[DFT-HSE06] alpha-aluminium oxide, W interstitial, charge +1, spin 1/2, about Ci symmetry, nucleus: Al with 6 O at 1.83 to 1.98 Å, 3.68 Å from the atom with the most spin, mean of 2 alike: net spin on the atom (in its Voronoi cell) = 0.002 electrons, net s spin on the atom (in its PAW sphere) = 0.001 electrons, net p spin on the atom (in its PAW sphere) = 0.001 electrons
[ωB97M-V//ωB97X-D3(BJ)] the gas-phase dissociative ionization e⁻ + TaO(OMe)2 → Ta(OMe)2⁺ + O + 2 e⁻ (remark: not checked against measurements; a ground state's spin is unsure): thermochemical threshold energy at 0 K = 14.24 eV
[ωB97M-V//ωB97X-D3(BJ)] process e⁻ + Mo(C2H4) → Mo⁻ + C2H4 (DEA, gas phase) (remark: not checked against measurements): thermochemical threshold energy at 0 K = 0.09 eV
[HSE06 on r2SCAN geometries] amorphous Ga2O3, Ga atom (bonded to 6 O; 3.57 Å from the defect) at interstitial H (charge -1; as H on metal; nearest metals Ga at 1.6 Å, Ga at 2.0 Å, Ga at 2.7 Å, Ga at 2.8 Å and Ga at 3.2 Å) (remark: such values missed their lab check; a learned potential made the glass; usually not the lowest form at this charge): quadrupole coupling C_Q of ⁷¹Ga = -13.9 MHz
[B2GP-PLYP-D3(BJ)//ωB97X-D3(BJ)] splitting of a free NbOF molecule into neutral NbF and O fragments (remark: not checked against measurements): bond dissociation energy at 0 K = 7.70 eV
[DFT-PBEsol] nickel monosilicide in Pnma, #62, S at the Ni position (remark: not checked against measurements): formation energy relative to that of S's most stable site (extreme Ni-rich limit, where a native defect costs no energy) = 3.62 eV, formation energy relative to that of S's most stable site (extreme Si-rich limit, where a native defect costs no energy) = 0.00 eV, formation energy relative to that of S's most stable site (chemical potentials midway between their two extremes) = 1.56 eV
[PBEsol on rescaled r2SCAN geometries] ruthenium monoaluminide in Pm-3m, #221, free-standing [111] nanowire (d = 0.96 nm), 28 atoms/cell, cell formula Al14Ru14 (remark: this method missed its lab check on elements' work functions): work function = 4.58 eV
[DFT-r2SCAN] a-InGaZnO4 at a low density of 5.24 g/cm³, Zn atom (bonded to 4 O; 3.10 Å from the defect) at interstitial H (charge -1; as a hydroxyl; nearest metals Zn at 2.5 Å, In at 2.7 Å, In at 2.7 Å, Zn at 3.1 Å and In at 3.3 Å) (remark: not checked against measurements; a learned potential made the glass; it may ionize in a larger cell; metals trap two of the electrons, and in HSE06 such forms are almost never as stable as charge +1; includes a lasting rearrangement of the glass; without the cell's charged background, about 0.2 eV higher per unit of positive charge; with the core hole its sign may differ): initial-state Zn 1s binding-energy shift (relative to its element's mean in the defect-free film) = -0.25 eV, initial-state Zn 1s binding-energy shift (relative to the same atom without the defect) = -0.13 eV
[DFT-r2SCAN] amorphous oxide of In and Zn in the atomic ratio 1:3, O atom (bonded to 2 In and 2 Zn; 2.51 Å from the defect) at interstitial H (charge -1; as a hydroxyl; nearest metals Zn at 2.0 Å, Zn at 2.2 Å, Zn at 2.6 Å, In at 2.6 Å and Zn at 2.7 Å) (remark: such values missed their lab check; a learned potential made the glass; it may ionize in a larger cell; metals trap two of the electrons, and in HSE06 such forms are almost never as stable as charge +1): quadrupole coupling C_Q of ¹⁷O = 1.70 MHz, field-gradient asymmetry η = 0.79
[ωB97M-V//ωB97X-D3(BJ)] gas-phase release of a singly charged fluorine cation from TaHF3⁺ to form TaHF2 (remark: not checked against measurements; a ground state's spin is unsure): dissociation energy at 0 K = 15.78 eV
[optB88-vdW//rev-vdW-DF2] AlH3(N(CH3)3)* decomposition to AlH3* and N(CH3)3* over Rh(111) (remark: the same calculation in rev-vdW-DF2 missed its lab check; it probably has a faster way to split): activation barrier from the adsorbed reactant = 1.45 eV, energy of the transition state relative to the gas-phase reactant = -2.38 eV
[optB88-vdW//rev-vdW-DF2] adsorbed MoO(OH) on Mo(111) (remark: the same calculation in rev-vdW-DF2 missed its lab check): formation energy (against Mo(s), H2O(g) and H2(g)) = -3.11 eV
[PBE0-D3(BJ)//ωB97X-D3(BJ)] the gas-phase ion-pair formation e⁻ + GaOI → GaO⁺ + I⁻ + e⁻ (remark: not checked against measurements): thermochemical threshold energy at 0 K = 9.35 eV
[DFT-PBEsol] Mo3Al8 in C2/m, #12, chemical (antisite) disorder, degree of long-range order η = 0.75, 1 for perfect order, 0 for a random alloy (remark: a cell changed shape, which a film might not allow): shortest distance from Mo to the nearest Mo = 2.45 Å, shortest distance from Mo to the nearest Al = 2.47 Å, shortest distance from Al to the nearest Al = 2.56 Å
[r2SCAN+rVV10] Si0.5Ge0.5(100)-(2×1), with one H on each dimer atom, after replacing 6.5 H per nm² by F, 1.23 nm² cell (remark: a rebuilt layer, which a real surface needn't reach; one random arrangement of the alloy): mean Bader charge (added F bonded to 1 Si) = -0.87 e, mean F-Si bond length (added F bonded to 1 Si) = 1.593 Å
[RPBE on rescaled r2SCAN geometries] IrAl in Pm-3m, P trapped at a vacancy of Ir, P next to 8 Al and 6 Ir, including the vacancy's formation, P taken from PH3 with release of H2, removed Ir referred to the pure element (remark: not checked against measurements; the real crystal is probably full of vacancies, unlike this ideal one): solution energy (without zero-point energy) = 3.27 eV, solution energy (with zero-point energy from r2SCAN) = 3.08 eV
[DFT-r2SCAN] a-InGaZnO (In:Ga:Zn = 3:1:2), Zn atom (bonded to 4 O; 3.60 Å from the defect) at interstitial H (charge +1; as a hydroxyl; nearest metals Zn at 2.3 Å, Zn at 2.3 Å, In at 2.6 Å, In at 2.9 Å and In at 3.0 Å) (remark: such values missed their lab check; a learned potential made the glass): quadrupole coupling C_Q of ⁶⁷Zn = 22.6 MHz, field-gradient asymmetry η = 0.64
[transition-state theory on r2SCAN+rVV10] bare (111) face of copper, reaction RuO4 → RuO3* + O* at a full inhibitor layer of hexafluoroacetylacetone (enol) (bound by Hhfac → C5HO2F6* + ½ H2; 2.7 per nm²), 1.48 nm² supercell, gas pressure 10 Pa (remark: not checked against measurements; an unconfirmed saddle; the inhibitors move aside, over an unknown barrier; with estimated vibrations): Arrhenius activation energy of the reaction from the adsorbed state (250 °C) = 0.99 eV, log10 of the prefactor of the reaction from the adsorbed state in s⁻¹ (250 °C) = 13.2, log10 of the rate constant of the reaction from the adsorbed state in s⁻¹ (250 °C) = 3.6, log10 of the reverse rate constant in s⁻¹ (250 °C) = 10.7, log10 of the forward rate per site in s⁻¹, ignoring the reverse reaction (250 °C) = 3.5
[transition-state theory on optB88-vdW//r2SCAN+rVV10] a-HfO2 with a surface OH coverage of 6.7 per nm², reaction O-H* + Hf(NMe2)4 → O-Hf(NMe2)3* + HNMe2 (Hf(NMe2)4 = tetrakis(dimethylamido)hafnium) at a full inhibitor layer of (dimethylamino)trimethylsilane (bound by SiMe3(NMe2) + H* → SiC3H9* + C2H7N; 2.5 per nm²), 1.19 nm² supercell, gas pressure 10 Pa (remark: not checked against measurements; one patch of a glass that a learned potential made; the top may be a constrained point on the way into the layer; with estimated vibrations): Arrhenius activation energy of the reaction from the adsorbed state (250 °C) = 1.53 eV, log10 of the rate constant of the reaction from the adsorbed state in s⁻¹ (250 °C) = -4.9, log10 of the reaction probability per collision (250 °C) = -13.4
[harmonic transition-state theory on rev-vdW-DF2] reaction HCHO* → HCO* + H* on Ru/Si-terminated CsCl-type RuSi(110) (remark: this method missed its lab check on barriers): log10 of the forward rate constant in s⁻¹ (200 °C) = 8.4, log10 of the forward rate constant in s⁻¹ (300 °C) = 9.2, log10 of the forward rate constant in s⁻¹ (400 °C) = 9.8, log10 of the backward rate constant in s⁻¹ (300 °C, per site at unit coverages) = 8.4, log10 of the reaction probability per collision from the gas (300 °C) = -0.4
[PBE0-D3(BJ)] gaseous Co(tfac)3, tfac: trifluoroacetylacetonato: Co-O distance (centre to ligand) = 1.873 Å, intrinsic atomic orbital charge on the central Co = 1.35 e, Bader charge on the central Co = 1.58 e
[DFT-HSE06] a Si dangling bond (backed by three O) near the interface of SiO2 on Si(001) (model 2), 2.6 Å into the amorphous SiO2 from interface 1, total charge 0, reaction: Si• + HF → Si-F + H (remark: one path at one site in one model; the released atom ends up bonded, not free; may include a change elsewhere in the stack; the reactants have a lower arrangement; not checked against measurements): energy of the initial state relative to the neutral dangling bond alone and HF in the gas = 0.39 eV
[DFT-r2SCAN] an O vacancy with added 2 F near the interface of amorphous SiO2 on amorphous InGaZnO4, 2.2 Å into the amorphous InGaZnO4 from interface 1 (remark: one site in one model; a lower structure may be missing; not checked against measurements): passivation reaction energy (negative if exothermic) exchanging atoms with F2 molecules (Fermi level at mid-gap of amorphous InGaZnO4) = -6.38 eV, passivation reaction energy (negative if exothermic) from 2 HF, releasing H2 (Fermi level at mid-gap of amorphous InGaZnO4) = -0.75 eV
[r2SCAN+rVV10] α-cristobalite SiO2(101) with 4.9 Si-H per nm², HfCl4 adsorbed, 1.63 nm² cell: change in the cell's dipole moment on adsorption (positive if its positive end points outward) = -0.05 e Å, zero-point correction to the adsorption energy = 0.01 eV, harmonic entropy of adsorption (250 °C, 1 bar) = -158 J/(mol K)